Computed values

formula & space group & theory & remark & energy of mixing ΔE_mix (reference states: GaB3N2P2 and InB3N2P2, both in space group Cm) [meV/atom] \\
\hline
InGaB6N4P4 & Cm, #8 & r²SCAN & doubtful: the cell and its end members may not have kept one structure & 18.77 \\